According to HSE06 ΔSCF on r²SCAN+rVV10 geometries, an In atom (in C2H6In; bonded to 2 C, and to Si of the surface) of the adsorbed product of the step Si-H* + InMe3 → Si-InMe2* + CH4 on Si0.5Ge0.5(100)-(2×1), with one H on each dimer atom (coverage 0.82 per nm²) (remark: not checked against measurements; one random arrangement of the alloy; the product may have lower forms) has a ΔCEBE(In 3d5/2) relative to In bonded to 3 C in gas-phase InMe3 of -1.32 eV.
According to HSE06 ΔSCF on r²SCAN+rVV10 geometries, an In atom (in C5H13InNO; bonded to C and O, and to 2 O of the surface) of the adsorbed product of the step O-InMe(dmp)* + H2O → O-In(OH)(dmp)* + CH4 (earlier: InMe2(dmp) binds at O-H and loses Me as CH4; dmp = 3-dimethylaminopropyl) on hydroxylated wurtzite ZnO(0001) (5.6 bridging OH/nm²) (coverage 0.92 per nm²) (remark: not checked against measurements; the slab has an unscreened polarization field; the product may have lower forms) has a core-level In 3d5/2 binding-energy shift (relative to In bonded to 3 C and N in gaseous InMe2(dmp)) of -1.73 eV.